DFT results

cubic TiTaNbRh (F-43m)
functional: PBEsol+DMFT
calculated bandgap: 0.00 eV

EuZn2Si2 (Fmmm)
functional: DFT-HSE06
calculated bandgap: 0.00 eV

orthorhombic Ga5NPAs3 (Imm2)
functional: DFT-r2SCAN
calculated bandgap: 0.51 eV

triclinic Ta2NbB4 (P1)
functional: DFT-PBEsol
calculated bandgap: 0.00 eV

hexagonal V4N2PAs (P-6m2)
functional: DFT-r2SCAN
calculated bandgap: 0.00 eV

rhombohedral Fe2PtNi (R-3m), (11-20) slab, film 3.9 angstroms in thickness
functional: DFT-HSE06
calculated bandgap: 0.00 eV

tetragonal Sc5Pt4Ga (P4/mmm), (110) slab, film 7.0 angstroms in thickness
functional: DFT-HSE06
calculated bandgap: 0.00 eV

monoclinic LaAuO3 (P21/m), (100) slab, film 7.6 angstroms in thickness
functional: DFT-HSE06
calculated bandgap: 3.32 eV

SrNa2S2 (P-3m1)
functional: DFT-HSE06
calculated bandgap: 4.02 eV

AgC2S2O6F6 (P-1), sheet, 2 layers
functional: HSE03
calculated bandgap: 0.00 eV

tetragonal Ca4Au5In (P4/mmm), (110) slab, film 10.1 angstroms in thickness
functional: HISS
calculated bandgap: 0.00 eV

rhombohedral CuGeAsS (R3m)
functional: HSE12s
remark: doubtful
calculated bandgap: 0.55 eV

Lu2Ni2In, (100)-cut slab, ca. 7 Å thick
functional: WC
calculated bandgap: 0.00 eV

monoclinic PdAu3Cu2Sn8 (Pm)
functional: HSE12s
calculated bandgap: 0.00 eV

NiIn2 (Fddd), (010) surface, 9.4 Å film
functional: DFT-HSE06
calculated bandgap: 0.00 eV

Pd, (111) slab, film 13.4 angstroms in thickness
functional: DFT-r2SCAN
calculated bandgap: 0.00 eV
lab value: bulk Pd (Fm-3m): band gap 0 eV (a metal, no gap)

orthorhombic YAsO (Imm2), (100) slab, film 5.9 angstroms in thickness
functional: SG4
calculated bandgap: 0.00 eV

rhombohedral AgCu8 (R-3), (10-11) slab, film 7.6 angstroms in thickness
functional: DFT-HSE06
calculated bandgap: 0.00 eV

Y3Sn7 (Cmmm), (100) surface, 4.4 Å film
functional: DFT (LDA)
calculated bandgap: 0.00 eV

Cs2YbBr4 (I4/mmm)
functional: DFT-HSE06
remark: 4f levels left out
calculated bandgap: 5.48 eV

tetragonal V3Te2 (I4/mmm), 2D sheet, 2 ML
functional: DFT (LDA)
calculated bandgap: 0.00 eV

hexagonal ThIrAl (P-62m)
functional: DFT-HSE06
calculated bandgap: 0.00 eV

Au7Ag2In2 (C2/m), (110) surface, 18.6 Å film
functional: DFT-HSE06
calculated bandgap: 0.00 eV

orthorhombic PbS2 (Pnnm)
functional: evGW0@PBEsol
calculated bandgap: 0.99 eV